DFT results

1. alumina(100) (β-gallia type)–Cu₃Au(111) interface: r²SCAN+rVV10 interface spacing 2.63 Å
2. zirconia(101) (tetragonal zirconia type)–ruthenium aluminide (110) interface: r²SCAN+rVV10 interface spacing 1.28 Å
3. Pb(111) on LaAlO3(11−20) (rhombohedral perovskite structure): r²SCAN+rVV10 interface spacing 2.51 Å
4. Ag(111) on SiO2(100) (rutile structure): r²SCAN+rVV10 interface spacing 2.78 Å
5. rock salt-type scandium nitride (001)–lead(111) interface: r²SCAN+rVV10 interface spacing 2.79 Å
6. Zr(0001) on MgO(001) (rock salt structure): r²SCAN+rVV10 interface spacing 2.38 Å
7. lithium niobate-type lithium tantalate (11−20)–gold(001) interface: r²SCAN+rVV10 interface spacing 2.01 Å
8. orthorhombic perovskite-type calcium stannate (001)–silver(111) interface: r²SCAN+rVV10 interface spacing 2.07 Å
9. Hf-terminated orthorhombic perovskite-type strontium hafnate (010)–silver(111) interface: r²SCAN+rVV10 interface spacing 2.46 Å
10. Ag(001) on LiGaO2(010) (β-NaFeO2 structure): r²SCAN+rVV10 interface spacing 2.03 Å
11. Nb(110) on Y2SiO5(−111) (X2 oxyorthosilicate structure): r²SCAN+rVV10 interface spacing 1.50 Å
12. zircon-type scandium phosphate (100)–indium(101) interface: r²SCAN+rVV10 interface spacing 2.50 Å
13. Ba(110) on Hf-ended SrHfO3(101) (orthorhombic perovskite structure): r²SCAN+rVV10 interface spacing 1.98 Å
14. carbon(0001) (graphite type)–CuAu(101) interface: r²SCAN+rVV10 interface spacing 3.43 Å
15. silicon nitride (0001) (α-silicon nitride type)–tantalum(110) interface: r²SCAN+rVV10 interface spacing 1.56 Å
16. Sr-terminated orthorhombic perovskite-type strontium zirconate (101)–Cu₃Au(111) interface: r²SCAN+rVV10 interface spacing 2.60 Å
17. titanium dioxide (101) (anatase type)–nickel(111) interface: r²SCAN+rVV10 interface spacing 1.62 Å
18. Zr-terminated orthorhombic perovskite-type strontium zirconate (010)–nickel(001) interface: r²SCAN+rVV10 interface spacing 1.80 Å
19. Pt(001) on TiN(001) (rock salt structure): r²SCAN+rVV10 interface spacing 1.98 Å
20. Ni(111) on SnO2(110) (rutile structure): r²SCAN+rVV10 interface spacing 1.56 Å
21. zirconia(001) (tetragonal zirconia type)–gold(001) interface: r²SCAN+rVV10 interface spacing 2.24 Å
22. zinc blende-type boron phosphide (110)–antimony(0001) interface: r²SCAN+rVV10 interface spacing 2.08 Å
23. rhombohedral perovskite-type lanthanum aluminate (10−10)–silver(001) interface: r²SCAN+rVV10 interface spacing 1.88 Å
24. V(110) on PbF2(111) (fluorite structure): r²SCAN+rVV10 interface spacing 1.29 Å